{"compound": "ferroelectric orthorhombic hafnium(IV) oxide", "system": "H_{i}–C_{O} complex, charge +3, at a 3-fold site of O, C1 symmetry, local vibrational mode: the 5th highest of 5, mainly a stretch of O-C", "method": "r2SCAN meta-GGA", "remark": "its lab check passed, but had no case like this", "change in harmonic wavenumber upon deuteration at the defect's H site [cm⁻¹]": -16.6, "harmonic frequency ratio r = ω(H)/ω(D) for deuterium substitution of the defect's hydrogen": 1.019, "Δω_harm (¹²C→¹³C at defect C) [cm⁻¹]": -20.9, "change in harmonic vibrational frequency on ¹⁸O labelling of one ¹⁶O lying 1.46 Å from the C of the defect [cm⁻¹]": -13.1}